First-principles data

r2SCAN run on MgHfZn3 [Cmcm] finished: resistivity × MFP, worst axis = 27.1 ×10⁻¹⁶ Ω m²
r2SCAN run on Sc4AsSe3 [I4/mmm] finished: resistivity × MFP, worst axis = 38.6 ×10⁻¹⁶ Ω m²